Calculations on Ta$_{i}$ diffusion in molybdenum disilicide [I4/mmm] with optB86b-vdW on r2SCAN geometries (remark: not checked against measurements; may not be converged with the cell's size) yield a solution energy at the highest saddle (against bulk Ta) of 8.56 eV. Calculations on an In atom (bonded to 5 O at 2.10 to 2.16 Å) in amorphous In-Ga-Zn oxide (In:Ga:Zn = 4:2:3) (defect-free, quenched sample 6) with r2SCAN with semicore states (remark: such values missed their lab check, which had only other elements; a learned potential made the glass; the sign means little, as η is near 1) yield a quadrupole coupling C_Q of ¹¹⁵In of 129 MHz.